Calculated properties

LiInO2 (I41/amd), Ni substituting for Li, under +1.2% of biaxial strain in the (001) plane, 25% Ni
functional: PW91
remark: doubtful: the moment doesn't fit the electron count, so bands are partly filled on this k-mesh
total magnetization of the cell: 1.229 μ_B
maximum site-projected spin moment: 1.134 μ_B